Simulation summary

crystal; space group; system; theory; remark; result
a Ge vacancy near the interface of SiO2 on relaxed Si0.25Ge0.75(001); -; 9.0 Å into the Si0.25Ge0.75 from interface 2, at a site bonded to 3 Ge + 1 Si; HSE06; "one site in one model; a nearby site is lower; a lower state of another sort isn't counted; this method missed its lab check"; "0/-1 CTL relative to the Si0.25Ge0.75 VBM 0.17 eV; E_CBM(Si0.25Ge0.75) − ε(0/-1) 0.66 eV; Et − Ev (0/-1), a-SiO2 4.53 eV; (0/-1) charge transition level below the CBM of amorphous SiO2 2.94 eV"
an extra Sc atom in organosilicate glass (SiCOH) with one methyl group to three Si; -; Fermi level at mid-gap; HSE06 on r²SCAN geometries; "not checked against measurements; the glass is a bond-switching model; a higher charge may be more stable"; equilibrium charge state 1 e
the reaction Ti(C6H6)2* → Ti(cyclo[CCHCHCHCHCH])(C6H6)* + H* on Si-terminated C54-TiSi2(111) precovered with 1.7 C6H6 per nm²; -; 1.82 nm² cell; optB88-vdW//rev-vdW-DF2; "the same calculation in rev-vdW-DF2 missed its lab check on clean surfaces' barriers; the barrier may be too low, as DFT didn't follow the whole path; it binds differently on the clean surface"; ΔΔE_TS (covered − clean, each vs. gas phase) -0.34 eV
initially bare Al(111), then modified (added Cl: 7.3 per nm²); -; recoil ejection of Cl from the surface, kick along the outward normal to the Cl atom, which has 1 Cl-Al bond to the surface and is outermost, 0.83 nm² cell at 0 K; r²SCAN molecular dynamics; this method missed its lab check on differences between elements' cohesive energies; "recoil ejection threshold 6.39 eV; ratio of threshold recoil energy to frozen-atom removal energy 1.27"
the gas-phase protolysis GeH4 + CH3SH → GeH3SCH3 + H2; -; -; PW6B95-D3(BJ)//ωB97X-D3(BJ); -; ΔH_rxn at 298 K -28.9 kJ/mol
interstitial O near the interfaces of Hf0.5Zr0.5O2 over SiO2 on Si(001); -; 0.6 Å into the Si from interface 1, the upper (001) face of Si against SiO2, bonded to 2 Si at charge 0, bonded to 2 Si at charge -2, Fermi level at the VBM of Si, against O2 molecules; HSE06; "one site in one model; the defect moves or rebonds away from this site; not converged with the cell's size; not checked against measurements"; formation energy for a defect charge of 0 -4.43 eV
dissociation of adsorbed Al(CH3)3Br into adsorbed Al(CH3)2Br and CH3 on the Al-terminated (110) surface of D0₂₃ ZrAl3; -; -; optB88-vdW//rev-vdW-DF2; this method puts whole depositions too far uphill; reaction energy at infinite separation of the adsorbed species -0.55 eV
a shorted capacitor of wurtzite Al0.75Y0.25N (0001) between Mo(110) electrodes; -; 8 cation planes thick, ordered alloy with zigzag chains of the rarer cation, bcc Mo strained to fit the film, single domain; r²SCAN+rVV10; "not checked against measurements; the electrode is strained by up to 5.1%; an interface reacted"; Ez in the film (+z along the out-of-plane polarization) 4.1 MV/cm
w-AlN; -; S_N–Li_Al complex, charge +1, spin 1, about Cs symmetry, nucleus: Al with 4 N at 1.88 to 1.90 Å, 4.62 Å from the atom with the most spin, mean of 2 alike; r²SCAN on HSE06 geometries; -; "²⁷Al nuclear quadrupole coupling constant (NQCC) -1.99 MHz; Voronoi atomic spin population ρ 0.003 electrons"
p(2×2)-O/Ir(111) (0.25 ML, fcc hollow); -; Cl atom (bonded to Si) of intact adsorbed SiCl2, θ = 0.98 nm⁻²; r²SCAN+rVV10; a bond of the surface opens; "d(Cl–Si) 2.03 Å; height z (z = 0 at the top heavy atom of the adsorbate-free surface) 2.6 Å"
surface reaction CH3CH2OH_ads → CH3CH2O_ads + H_ads on Mo(110) with 5.3 × 10¹⁴ cm⁻² of preadsorbed I; -; periodic surface cell of 1.12 square nanometres; RPBE//rev-vdW-DF2; "the layer rearranges into a higher form than its reference, and a lower one may exist; the reactant is unbound in this method, so this means little"; activation energy from the adsorbed reactant 0.59 eV
polar Pca2₁ phase of ZrO2 doped with N on 3.12% of anion sites and compensated by vacancies on 1.56% of O sites; -; (111) film at +2% biaxial strain, Zr32O61N2 cell, lowest unconstrained path found for polarization reversal in 32 formula units; r²SCAN; "not checked against measurements; its saddle is one of uniform reversal"; energy barrier for polarization reversal 17.6 meV per formula unit
NH2/H-terminated Si(100)-(2×1) (one of each per dimer, all NH2 on the same side of the dimer row); -; band of the twist of NH2 bonded to Hf and Si (one mode per cell) at the reacting site after the step N-H* + Hf(NEtMe)4 → N-Hf(NEtMe)3* + HNEtMe, slab model with a cell area of 1.2 nm²; PBEsol; "not checked against measurements; the product may have lower forms; rough, from few k-points"; IR intensity per cell summed over both in-plane directions 160 km/mol
SiH3(ads) on Cl-precovered Ru(0001) with an Cl areal density of 6.9 × 10^14 cm⁻²; -; periodic surface cell of 1.02 square nanometres; optB88-vdW//rev-vdW-DF2; the same calculation in rev-vdW-DF2 missed its lab check on clean surfaces; "formation energy (reference species: SiH4(g), H2(g)) -0.87 eV; change in adsorption energy relative to the clean surface (positive = weaker binding) 1.51 eV"
tetragonal (P42/nmc) Hf0.5Zr0.5O2 with Cr on 18.8% of the cation sites and compensating vacancies on 4.69% of the O sites; -; stress-free, one quasi-random Hf13Zr13Cr6O61 cell; r²SCAN+rVV10; "this method missed its lab check; the tetragonal cell is distorted, and is tetragonal only on average; an electronic state is unsure"; relative energy (polar Pca2_1 phase = 0) 3.3 meV per formula unit
reaction of H3O⁺(aq) with the HfO2 model cluster HfF3-OHf(OH)3 that hydrolyzes the Hf–O bond; -; hydrolysis reaction, 3 additional explicit waters, etchant concentration 1 mol/L; LC-ωPBE-D3(BJ)/SMD//B3LYP-D4; "this method missed its lab check; includes the metal's uptake of water; the metal may hold too few waters; forms with a further bridge, which can be much lower, were left out"; "ΔGRC relative to isolated reactants (T = 25 °C) -148.1 kJ/mol; free energy barrier to Hf–O bond breaking measured from the isolated reactants at 25 °C -76.9 kJ/mol; ΔG(separated reactants → product complex) at 25 °C -105.0 kJ/mol"
CuBe; No. 221; sheared along [-1-11] on (112), cell otherwise free to relax; r²SCAN; the structure may change to another form before the highest stress; "relative volume change at 31.5% shear strain 1.8 %; relative volume change at 35% shear strain 2.1 %"
an O vacancy with added 2 H near the interface of orthorhombic Hf0.5Zr0.5O2(100) on amorphous SiO2; -; 3.0 Å into the orthorhombic Hf0.5Zr0.5O2 from interface 1; HISS; "one site in one model; shallow levels aren't counted; the passivant doesn't stay bonded at the defect; a nearby site is lower; a lower state of another sort isn't counted; its depth differs with its charge"; "equilibrium defect charge state for EF at the orthorhombic Hf0.5Zr0.5O2 VBM 4 e; stable charge state with the Fermi level at the CBM of orthorhombic Hf0.5Zr0.5O2 -2 e"
NH2/NH-terminated β-Si3N4(0001) (6.0 NH2 nm⁻², 6.0 NH nm⁻²); -; band of the symmetric N-H stretch of weakly hydrogen-bonded NH2 bonded to Si (one mode per cell) at the reacting site after the step N-HfCl3* + N2H4 → N-HfCl2(NHNH2)* + HCl (earlier: HfCl4 binds at N-H and loses Cl as HCl), slab model with a cell area of 1.5 nm²; r²SCAN+rVV10; the product may have lower forms; "bond length averaged over the stretching bonds 1.010 Å; Cartesian harmonic force constant k coupling the two atoms along their bond 42.0 eV/Å²; dHB(H···Cl/N) 2.44 Å"
amorphous In-Ga-Zn oxide (In:Ga:Zn = 3:1:1); -; "O atom (bonded to 2 In, 1 Ga and 1 Zn; 3.95 Å from the defect) at an O vacancy (charge 0; the missing O was bonded to 2 In and 1 Ga; nearest metals In at 1.6 Å, Ga at 1.7 Å, In at 2.2 Å, In at 3.1 Å and Zn at 3.5 Å)"; r²SCAN; "such values missed their lab check; a learned potential made the glass; the sign means little, as η is near 1"; "¹⁷O QCC (C_Q) 2.06 MHz; quadrupolar asymmetry 0.93"
hydroxylated α-cristobalite SiO2(101) with 4.9 single silanols per nm²; -; "reaction O-BiCl2* + Sb(SiMe3)3 → O-BiCl(Sb(SiMe3)2)* + SiMe3Cl (ligand swap with a co-reactant; following O-H* + BiCl3 → O-BiCl2* + HCl; the grafted Bi is bonded to one O of the surface), 1.63 nm² simulation cell"; transition-state theory on ωB97M-V//r²SCAN+rVV10; not checked against measurements; "lg(k/s⁻¹), adsorbed state → TS, at 100 °C -0.2; lg(k/s⁻¹), adsorbed state → TS, at 200 °C 2.4; lg(k/s⁻¹), adsorbed state → TS, at 300 °C 4.1; lg(k/s⁻¹), adsorbed state → TS, at 400 °C 5.3"
ZB GaAs; -; Pd_Ga, charge 0, spin 3/2, about Td symmetry, nucleus: As with 3 Ga at 2.45 Å and 1 Pd at 2.46 Å, 2.46 Å from the atom with the most spin, mean of 4 alike; HSE06; the ground state is unsure; "CQ(⁷⁵As) 19.8 MHz; η_EFG 0.00; Voronoi atomic spin population ρ 0.288 electrons; local s-channel spin population (PAW-sphere projection) 0.012 electrons; atomic p spin population ρp (PAW sphere) 0.142 electrons; d contribution to the site's PAW-sphere spin magnetisation 0.003 electrons"
CH3 on Al/Ni-terminated NiAl(110) with 3.2 preadsorbed PF3 per nm²; -; periodic surface cell of 0.94 square nanometres; RPBE//rev-vdW-DF2; the same calculation in rev-vdW-DF2 missed its lab check on clean surfaces; "surface binding energy of the adsorbate, Eb (negative if bound) -1.11 eV; change in adsorption energy relative to the clean surface (positive = weaker binding) 0.01 eV"
corundum (Al2O3); -; Zr_Al–Ca_Al complex, charge +2, spin 1, about C1 symmetry, nucleus: Al with 6 O at 1.79 to 2.16 Å, 2.16 Å from the atom with the most spin; r²SCAN on HSE06 geometries; -; "²⁷Al nuclear quadrupole coupling constant (NQCC) -7.01 MHz; Voronoi atomic spin population ρ -0.005 electrons"
vitreous ZnSnO3; -; reaction Sn-O + HF → Sn-F + H-O of one molecule with one Sn-O bond, search over bonds of this kind, lowest result; rev-vdW-DF2 on r²SCAN+rVV10 geometries; "barely checked against measurements; a learned potential made the glass; probably about 0.2 eV too low, to judge by coupled cluster on molecules; the search is unsure in glasses with a metal; the molecule may have easier ways to react; the attacked bond doesn't fully break; the energy may include a settling of the glass"; E(TS) − E(free molecule) − E(empty glass) 0.11 eV
a-InGaZnO (In:Ga:Zn = 4:1:1); -; "O atom (neighbours In at 2.08 Å (which has 4 O), In at 2.11 Å (6 O), Zn at 2.11 Å (4 O), In at 2.25 Å (6 O); 2.93 Å from the defect) at an O vacancy with one H 4.0 Å away (charge 0; as H on metal; the missing O was bonded to 3 In and 1 Ga; the metals nearest to the vacant site are In at 1.8 Å, In at 1.9 Å, In at 2.5 Å, In at 3.3 Å and In at 3.4 Å)"; LAK on r²SCAN geometries; "a learned potential made the glass; it may ionize in a larger cell; this form is never the stable one in HSE06"; "l = 0 component of the spin population in the atom's PAW augmentation sphere 0.008 electrons; p-electron spin moment of the atom within its PAW sphere 0.084 electrons"
bulk solid phase of ZnF2; P42/mnm; etch reaction ZnF2(s) + 2 Hacnac(g) → Zn(acnac)2(g) + 2 HF(g) (acnac = 4-iminopent-2-en-2-olate); HSE06-D3(BJ)//r²SCAN+rVV10; only r2SCAN+rVV10 has a lab check's verdict; net reaction energy per atom removed 1.62 eV
cubic Y2O3; -; Ge_Y–Ge_Y complex, q = 0, sites: Y (6 O at 2.25–2.33 Å) and Y (6 O at 2.28 Å); r²SCAN; such values missed their lab check, which had only other elements; "initial-state Y 3d core-level binding energy shift relative to the pristine crystal for an atom 2.8 Å from the defect center 0.10 eV; initial-state Y 3d core-level binding energy shift relative to the pristine crystal for an atom 4.7 Å from the defect center -0.05 eV; initial-state Y 3d core-level binding energy shift relative to the pristine crystal for an atom 4.9 Å from the defect center -0.10 eV; initial-state Y 3d core-level binding energy shift relative to the pristine crystal for an atom 5.1 Å from the defect center 0.43 eV; initial-state Y 3d core-level binding energy shift relative to the pristine crystal for an atom 5.4 Å from the defect center -0.01 eV"
amorphous Ga-Zn-O with Ga:Zn = 1:2; -; "Zn atom (bonded to 4 O; 2.35 Å from the defect) at an O vacancy with one H 3.9 Å away (charge -1; as H on metal; the missing O was bonded to 4 Zn; the metals nearest to the vacant site are Zn at 1.6 Å, Zn at 1.8 Å, Zn at 1.9 Å, Zn at 2.1 Å and Zn at 2.9 Å)"; HSE06 on r²SCAN geometries; "such values missed their lab check; a learned potential made the glass; it may ionize in a larger cell; metals trap two of the electrons, and in HSE06 such forms are almost never as stable as charge +1"; C_Q(⁶⁷Zn) 29.8 MHz
hexagonal BN; -; Mg_B, at the measured lattice, charge 0, spin 1/2, about C1 symmetry, nucleus: B with 3 N at 1.42 to 1.45 Å, 1.42 Å from the atom with the most spin; r²SCAN on HSE06 geometries; -; "¹¹B quadrupolar coupling constant CQ 3.72 MHz; Voronoi atomic spin population ρ -0.001 electrons"
amorphous Ga-Zn-O with Ga:Zn = 5:1; -; "O atom (bonded to 2 Ga and 1 Zn; 3.98 Å from the defect) at interstitial H (charge -1; as H on metal; nearest metals Zn at 1.7 Å, Ga at 1.7 Å, Zn at 2.5 Å, Ga at 2.9 Å and Ga at 3.1 Å)"; r²SCAN; "such values missed their lab check; a learned potential made the glass; usually not the lowest form at this charge"; "¹⁷O QCC (C_Q) 6.12 MHz; quadrupolar asymmetry 0.71"
hydroxylated monoclinic HfO2(-111), with 2.3 terminal OH, 2.3 bridging OH and 2.3 H2O per nm²; -; reaction O-H* + Zr(NMe2)4 → O-Zr(NMe2)3* + HNMe2 (first ligand exchange), 1.31 nm² cell; HSE06-D3(BJ)//r²SCAN+rVV10; "not checked against measurements; includes a rearrangement after desorption; other bonds change too"; E_des (product) -0.25 eV